First-principles data

Task: estimate the r2SCAN-D4//ωB97X-D3(BJ) result for the gas-phase dissociation AsCl2(NEt2) → AsCl(NEt2) + Cl (remark: not checked against measurements).
Answer: BDE at 0 K 3.30 eV

Q: What does CCSD(T)//ωB97X-D3(BJ) give for the gas-phase dissociation GaHMe → GaH + CH3 (remark: not checked against measurements)?
A: The BDE at 0 K is 1.42 eV.